Computed values

compound & system & method & remark & result \\
\hline
monoclinic-phase HfO$_{2}$(-111) without adsorbates & one impact of a neutral 25 eV Br atom, normally incident, aim offset 0.1 Å from the highest Hf atom, line passing O (at the top) at 1.69 Å and Hf (0.9 Å below the top) at 0.10 Å, slab 0 K, depth origin at the host's highest atom, increasing downward, negative above & r2SCAN molecular dynamics & the total energy wasn't well conserved; one trajectory, not a mean & projectile kinetic energy at 1.2 fs 25.08 eV; projectile kinetic energy at 9.2 fs 25.21 eV; projectile kinetic energy at 17.3 fs 25.49 eV; projectile kinetic energy at 25.3 fs 25.66 eV; projectile kinetic energy at 33.5 fs 21.53 eV; projectile kinetic energy at 42.8 fs 1.70 eV \\
bare TiN(100) & one impact of a neutral 25 eV F atom, incident along the normal, aimed at a point 0.1 Å from the highest Ti atom, on a line that passes 0.10 Å from Ti 0.2 Å below the top and 0.10 Å from N 2.2 Å below the top, slab at 0 K, depths below the host's highest atom, negative above it & r2SCAN molecular dynamics & one trajectory, not a mean & projectile kinetic energy at 27.9 fs 9.23 eV \\
bare amorphous InGaZnO4 & one impact of a neutral 5 eV Cl atom, incident along the normal, aimed at a point 0.1 Å from the highest In atom, on a line that passes 1.69 Å from O at the top and 0.10 Å from In 1.2 Å below the top, slab at 0 K, depths below the host's highest atom, negative above it & r2SCAN molecular dynamics & one trajectory, not a mean; a learned potential made the glass & projectile kinetic energy at 91.3 fs 0.70 eV; projectile kinetic energy at 130.3 fs 0.37 eV; projectile kinetic energy at 171.7 fs 0.26 eV \\
non-crystalline Al$_{2}$O$_{3}$ with F, in reconstructed form & one impact of a neutral 5 eV H atom, incident at 90° to the surface plane, undeflected path 1.32 Å from F and 1.45 Å from Al, respectively 0.7 Å above and 0.5 Å below the highest host atom, depth positive below that atom, target temperature 0 K & r2SCAN molecular dynamics & one trajectory, not a mean; a learned potential made the glass & projectile kinetic energy at 13.6 fs 2.52 eV; projectile kinetic energy at 14.8 fs 2.17 eV; projectile kinetic energy at 19.1 fs 3.66 eV; projectile kinetic energy at 23.7 fs 3.77 eV; projectile kinetic energy at 32.5 fs 3.48 eV; projectile kinetic energy at 37.2 fs 3.98 eV \\